## C14 TaCr2 (0001), Ta-terminated, with Cr beneath and, on the other side, terminated by 3 Cr, with Ta beneath
r2SCAN results
averaged surface energy E_surf: 3.68 J m-2
mean direction-averaged surface stress (tensile positive): 3.7 N/m

## RbLiHfS3 (space group Cmcm)
r2SCAN with HSE06 band edges results
p-type limit of E_F − E_V: 0.38 eV
n-type Fermi-level limit below the conduction band edge: -0.28 eV

## InSiTe3 (space group P-31m), Si vacancy
r2SCAN+rVV10 with HSE06 band edges results
remark: further charges may be stable
(2+/0) transition level above the valence band: 0.67 eV
(2+/0) transition level below the conduction band: 0.28 eV
(0/2−) transition level above the valence band: 0.68 eV
(0/2−) transition level below the conduction band: 0.27 eV

## NbNiGe (1 0 0) (space group Pnma), Nb-terminated, with Ni beneath
r2SCAN results
surface energy per unit area: 2.59 J m-2

## La9In3C2 (space group P-3m1), (10-11) surface, ending in La3In3 over La6C2 and, on the other side, ending in La6C2 over La3In3
r2SCAN results
averaged surface energy E_surf: 0.82 J m-2
mean direction-averaged surface stress (tensile positive): 0.9 N/m

## MgCd2Te3 (space group Cc), (010) surface, ending in Cd2Te2 over MgCdTe2, from the bulk band edges
HSE06 results
valence band maximum below the vacuum level: 6.02 eV

## Ge2TeSe (space group R3m), N on Te's site, in the growth that favours it most
r2SCAN+rVV10 with HSE06 band edges results
formation energy E_f of the defect with charge 0 for a Fermi level at the top of the valence band: 2.17 eV
formation energy E_f of the defect with charge -1 for a Fermi level at the top of the valence band: 2.18 eV

## monoclinic aluminum niobate (0 1 0), AlNbO4-terminated, with AlNbO4 beneath, from the bulk band edges
r2SCAN results
EA: 3.27 eV

## Mn3PdO8 (space group R-3m)
r2SCAN+U+rVV10 results
single-layer total magnetization: 9 μB per formula unit
layer thickness d (between outermost atomic centres): 1.94 Å
lattice strain on going from bulk to free-standing monolayer: -0.3 %
interlayer distance in the bulk crystal: 4.39 Å
minimum interlayer atom–atom distance: 2.95 Å

## CaMg4Au (1 0 0) (space group Pmma), CaMgAu-terminated, with Mg beneath
r2SCAN results
electron work function: 3.39 eV

## SixCr1−xSe2 (x = 0.875) (space group P2_1/c), substitutionally disordered alloy
HSE06 results
theoretical bandgap: 1.36 eV

## Zn3P2S8 (space group P-4n2), interstitial H, in the growth that favours it most
r2SCAN with HSE06 band edges results
formation energy E_f of the defect with charge +1 for a Fermi level at the top of the valence band: -0.25 eV
formation energy E_f of the defect with charge 0 for a Fermi level at the top of the valence band: 1.91 eV
formation energy E_f of the defect with charge -1 for a Fermi level at the top of the valence band: 3.67 eV

## post-perovskite MgGeO3 (space group Cmcm), Ge vacancy
r2SCAN with HSE06 band edges results
remark: further charges may be stable
zero-phonon energy for electron capture at a centre of charge -3: 2.25 eV
lattice relaxation energy for electron capture by the -3 charge state: 1.43 eV
mean phonon energy ħω for electron capture at q = -3: 64 meV
HR factor S, lower limit (e⁻ capture, charge state -3): 22.3
classical CC-diagram barrier to nonradiative electron trapping by a defect of charge -3: 0.12 eV
PL peak position for radiative electron capture by the -3 charge state: 0.82 eV

## TiGeO4 (space group P2_1/c), Ge monovacancy
r2SCAN with HSE06 band edges results
remark: further charges may be stable
(1+/4−) transition level above the valence band: 0.96 eV
(1+/4−) transition level below the conduction band: 2.26 eV

## zirconium tetrafluoride (ZrF4) (space group P2_1/c), substitutional S impurity at the F site, site 4e, (x, y, z) = (0.14, 0.66, 0.52), μ limit with the lowest defect E_form
r2SCAN with HSE06 band edges results
remark: further charges may be stable
ΔH_f (E_F = E_VBM + E_g/2): 2.56 eV

## BaPt2P (space group I41/amd), (116) surface, ending in Pt over BaPtP
r2SCAN+rVV10 results
electron work function: 3.91 eV

## B2 ruthenium aluminide, dilute Fe impurity
r2SCAN results
remark: it replaces Al; with a chemical potential of -1.42 eV for the replaced atom
ΔH_sol (elemental solute reference): -0.11 eV

## polar orthorhombic zirconia, interstitial Ru atom
r2SCAN with HSE06 band edges results
remark: further charges may be stable
(4+/3+) transition level above the valence band: 1.14 eV
(4+/3+) transition level below the conduction band: 4.36 eV
(0/2−) transition level above the valence band: 4.44 eV
(0/2−) transition level below the conduction band: 1.05 eV

## η2-CuAl (space group C2/m), dilute Ru solute
r2SCAN results
remark: it replaces Cu; with a chemical potential of -0.32 eV for the replaced atom
ΔH_sol (elemental solute reference): -1.35 eV

## barium dititanate (BaTi2O5) (space group Pnma), paired Ba-on-Ti and Ti-on-Ba antisites, charge: 0
r2SCAN results
remark: ends as another defect, in which an exchanged atom lies far from the site that it was given
antisite pair formation energy (nearby sites): 3.27 eV

## Hf2Ti2N3 (1 0 0) (space group C2/m), terminated by a half-occupied layer of N, with Hf beneath
r2SCAN results
electron work function: 5.00 eV

## Bi4Se3S3 (space group Pmc21), Pm on Bi's site, site 2b at 0.5 0.42 0.97, in the growth that favours it most
r2SCAN+rVV10 with HSE06 band edges results
formation energy E_f of the defect with charge +2 for a Fermi level at the top of the valence band: 0.50 eV
formation energy E_f of the defect with charge 0 for a Fermi level at the top of the valence band: 0.27 eV

## yttrium platinum antimonide (YPtSb) (space group F-43m), substitutional N impurity at the Sb site, in the growth environment that most promotes this defect
r2SCAN with HSE06 band edges results
formation energy E_f of the defect with charge +1 for a Fermi level at the top of the valence band: 5.27 eV
formation energy E_f of the defect with charge 0 for a Fermi level at the top of the valence band: 4.33 eV
formation energy E_f of the defect with charge -1 for a Fermi level at the top of the valence band: 4.51 eV
formation energy E_f of the defect with charge -3 for a Fermi level at the top of the valence band: 6.19 eV
formation energy E_f of the defect with charge -4 for a Fermi level at the top of the valence band: 7.35 eV

## skutterudite iridium triphosphide, interstitial H atom
HSE06 results
(0/1−) acceptor level above the valence band: 0.00 eV
(0/1−) acceptor level below the conduction band: 0.72 eV